DFT results

When LiMgAlF6 in P312 is calculated with GGA-PBE, the computed min. direct gap is 7.450 eV.
When HfZr2SiO8 in I-4 (at 15 GPa) is calculated with HSE06@PBE, the computed min. direct gap is 6.426 eV.
When ordered Ga0.5Al0.5As in P3m1 is calculated with GGA-PBE, the computed min. direct gap is 0.888 eV.
We ran GGA-PBEsol on GaInAlN3 in Imm2 (on the lattice of ScInAlN3) and found that its computed min. direct gap is 1.044 eV.